When C10H18N2O2 (No. 2) is calculated with r2SCAN+rVV10, the elastic stiffness C45 is -1.1 GPa, the elastic stiffness C46 is 0.9 GPa and the elastic stiffness C56 is 1.0 GPa. When VTaTiO6 (No. 102) is calculated with HSE06 hybrid DFT, the calculated E_g is 2.68 eV. When Zn5Cu2La (No. 71) is calculated with r2SCAN meta-GGA, the B_0 is 86 GPa. When SnNTe (No. 14) is calculated with r2SCAN+rVV10, the elastic stiffness C46 is -9.1 GPa. When AlZn2Ag4 (No. 65) is calculated with r2SCAN meta-GGA, the Al quadrupolar coupling magnitude is 4.82 MHz and the frequency of the uppermost Al NQR line is 1.42 MHz. When ZnRhNbMg (No. 216) is calculated with r2SCAN meta-GGA, the average atomic basin volume of magnesium from Bader analysis is 5.2 Å3, the average atomic basin volume of niobium from Bader analysis is 15.8 Å3, the average atomic basin volume of rhodium from Bader analysis is 24.4 Å3 and the average atomic basin volume of zinc from Bader analysis is 16.9 Å3. When Ga2MgTe3Se (No. 1) is calculated with r2SCAN+rVV10, the elastic stiffness C11 is 49.0 GPa, the elastic stiffness C12 is 21.4 GPa, the elastic stiffness C13 is 29.1 GPa, the elastic stiffness C22 is 48.6 GPa, the elastic stiffness C23 is 28.9 GPa and the elastic stiffness C33 is 48.8 GPa. When Mg6ZnIn2 (P-62m) is calculated with r2SCAN meta-GGA, the optical dielectric constant (real part, 633 nm) is -31 and the imaginary part of the relative permittivity at 633 nm is 30. We ran r2SCAN+rVV10 on TaLi3SeS3 (No. 160) and found that its density of states effective mass for electrons is 5.9 m_0, its electron effective density of states (Nc) at 300 K is 3.6e+20 per cm³, its ΔE to next CB is 0.00 eV, its valence-band hole effective mass is 2.5 m_0, its hole density-of-states effective mass is 6.7 m_0 and its N_V (300 K) is 4.3e+20 per cm³. When ThCr2Si2-type Co2LaSi2 is calculated with r2SCAN meta-GGA, the ΔH_f is -0.65 eV per atom. We ran r2SCAN shifted to the HSE06 gap on SnRhS (No. 14) and found that its principal index of refraction at λ = 589 nm with vibration direction 49° from c is 3.67, its index of refraction at 27° to the a-axis for a wavelength of 589 nm is 4.80 and its b-axis refractive index at 589 nm is 4.93. When K4P2S6·4H2O (No. 14) is calculated with HSE06 hybrid DFT, the calculated direct gap E_g^dir is 4.08 eV and the calculated SOC-corrected band gap is 4.04 eV.